Simulation summary

Formula; Case; Theory; Remark; Restoring force on O at 6.61 fs [eV/Å]; Restoring force on O at 15.31 fs [eV/Å]; Restoring force on O at 27.83 fs [eV/Å]; Restoring force on O at 44.16 fs [eV/Å]; Restoring force on O at 62.16 fs [eV/Å]
bare amorphous InGaZnO4; recoil ejection of O from the surface, kick along the outward normal to the O atom, which has 1 O-In and 1 O-Ga bonds to the surface and is outermost, 1.16 nm² cell at 0 K, one trajectory after a recoil of 6.035 eV; r2SCAN molecular dynamics; a learned potential made the glass; 4.90; 4.67; 1.21; 0.60; 0.26